Computed values

Q: What does LDA give for RaCd2Sb2 (space group P-3m1, No. 164) (at 2 GPa)?
A: The density of electronic states g(E) within roughly 0.2 eV on either side of the Fermi level is 0.049 states/eV per atom.

Q: What does HSE06 give for AgIn2 (space group P4/nmm, No. 129)?
A: The density of electronic states g(E) within roughly 0.2 eV on either side of the Fermi level is 0.336 states/eV per atom.

Task: estimate the r2SCAN result for SrIn2 (space group I41/amd, No. 141).
Answer: density of electronic states g(E) within roughly 0.2 eV on either side of the Fermi level 0.540 states/eV per atom, polarization-averaged intraband plasma energy 3.872 eV, free-carrier plasma energy in the ab plane 4.214 eV, unscreened plasma frequency along c 3.073 eV, mean ρ_0 × λ over crystal directions 19.42 10⁻¹⁶ Ω m² and in-plane ρ_0 × λ (⊥ c) 16.39 10⁻¹⁶ Ω m²

Task: estimate the PBEsol result for HfTa3C2N2 (space group P3m1, No. 156) (remark: doubtful: the average over energy may be far from the value at the Fermi level itself, and can even change the other way).
Answer: density of electronic states g(E) within roughly 0.2 eV on either side of the Fermi level 0.456 states/eV per atom